rhombohedral ordered Sr1.75Ca0.25P (R3m, #160)
functional: DFT (PBEsol)
density of states within about 0.4 eV of the Fermi energy: 0.534 states/eV per atom

monoclinic SrZn2InSi (C2, #5)
functional: DFT (PBEsol)
density of states within about 0.4 eV of the Fermi energy: 0.235 states/eV per atom
highest Γ-point phonon frequency of the simulation cell: 325.4 1/cm

orthorhombic MgScWO4 (Imma, #74)
functional: HSE06 hybrid DFT
density of states within about 0.4 eV of the Fermi energy: 0.206 states/eV per atom

tetragonal ordered In0.5Ga0.5Sb0.75As0.25 (P4mm, #99)
functional: DFT (PBEsol)
density of states within about 0.4 eV of the Fermi energy: 0.381 states/eV per atom
highest Γ-point phonon frequency of the simulation cell: 176.2 1/cm

monoclinic LaFeSi2 (C2/m, #12)
functional: MS0
density of states within about 0.4 eV of the Fermi energy: 0.742 states/eV per atom

monoclinic Ni2Ta4S11O (Cm, #8)
functional: r²SCAN+rVV10
density of states within about 0.4 eV of the Fermi energy: 0.409 states/eV per atom

Ti3V3C4Si2 (P3m1)
functional: DFT (PBEsol)
density of states within about 0.4 eV of the Fermi energy: 0.405 states/eV per atom
VRH shear modulus G: 152.6 GPa
Young's modulus (Voigt–Reuss–Hill average): 370.9 GPa
single-crystal elastic constant C11: 390.8 GPa
single-crystal elastic constant C12: 104.7 GPa
single-crystal elastic constant C13: 145.1 GPa

ScZrNiZn (P4mm)
functional: r2SCAN meta-GGA
density of states within about 0.4 eV of the Fermi energy: 0.789 states/eV per atom
highest Γ-point phonon frequency of the simulation cell: 254.3 1/cm

rhombohedral ordered VSe0.25S1.75 (R3m, #160)
functional: vdW-DF2
density of states within about 0.4 eV of the Fermi energy: 0.607 states/eV per atom
electron spin polarization in an energy window around EF: 67.74 %
max. atomic spin moment ms: 1.137 μB
mixing energy relative to VSe2 and VS2 in the R-3m structure: -6.118 meV per atom

orthorhombic ZnGaSnSb3 (Imm2, #44)
functional: DFT (PBEsol)
remark: doubtful
density of states within about 0.4 eV of the Fermi energy: 0.107 states/eV per atom

orthorhombic V3Co6Zn2Ga (Immm, #71)
functional: r2SCAN meta-GGA
density of states within about 0.4 eV of the Fermi energy: 0.534 states/eV per atom
electron spin polarization in an energy window around EF: 51.17 %
highest Γ-point phonon frequency of the simulation cell: 289.6 1/cm
max. atomic spin moment ms: 0.988 μB
mixing energy relative to VCo2Ga and VCo2Zn in the Fm-3m structure: -0.345 meV per atom

trigonal PtSSe (P3m1, #156), P = 4 GPa
functional: rev-vdW-DF2
density of states within about 0.4 eV of the Fermi energy: 0.250 states/eV per atom

A15 Mo3Sn
functional: DFT (PBEsol)
density of states within about 0.4 eV of the Fermi energy: 0.574 states/eV per atom
VRH shear modulus G: 110.9 GPa
Young's modulus (Voigt–Reuss–Hill average): 287.4 GPa
single-crystal elastic constant C11: 426.3 GPa
single-crystal elastic constant C12: 139.2 GPa
single-crystal elastic constant C44: 93.19 GPa

tetragonal MoRh (P4/mmm, #123)
functional: DFT-LDA
density of states within about 0.4 eV of the Fermi energy: 0.658 states/eV per atom

tetragonal Y3Au2In (P4/mmm, #123)
functional: HSEsol
density of states within about 0.4 eV of the Fermi energy: 0.470 states/eV per atom

monoclinic Y5ScSe3S3 (Cm, #8)
functional: r²SCAN+rVV10
density of states within about 0.4 eV of the Fermi energy: 0.244 states/eV per atom
mixing energy relative to Sc2SeS and Y2SeS in the R3m structure: 18.74 meV per atom

tetragonal CrNi4 (I4/m, #87)
functional: LAK
density of states within about 0.4 eV of the Fermi energy: 1.261 states/eV per atom

tetragonal MnNi (P4/mmm, #123), with the lattice vectors of MnCu
functional: WC
density of states within about 0.4 eV of the Fermi energy: 1.161 states/eV per atom
max. atomic spin moment ms: 3.281 μB

PdSn (Pnma)
functional: DFT-LDA
density of states within about 0.4 eV of the Fermi energy: 0.276 states/eV per atom

monoclinic MnFePt4Ni4 (P2/m, #10)
functional: DFT-LDA
remark: not the ground state
density of states within about 0.4 eV of the Fermi energy: 1.488 states/eV per atom
electron spin polarization in an energy window around EF: -17.61 %
max. atomic spin moment ms: 2.950 μB

hexagonal Zr6PtSb2 (P-62m, #189)
functional: LAK
density of states within about 0.4 eV of the Fermi energy: 0.640 states/eV per atom

trigonal VSi5C6 (P3m1, #156)
functional: PBEsol+SOC
density of states within about 0.4 eV of the Fermi energy: 0.189 states/eV per atom
max. atomic spin moment ms: 0.609 μB
highest atom-resolved orbital moment mL in absolute value: 0.013 μB

orthorhombic ordered WIn0.5Ga0.5O4 (Imm2, #44), P = 6 GPa
functional: HSE12
density of states within about 0.4 eV of the Fermi energy: 0.201 states/eV per atom

orthorhombic Pb3Ge5 (Pmm2, #25)
functional: WC
density of states within about 0.4 eV of the Fermi energy: 0.215 states/eV per atom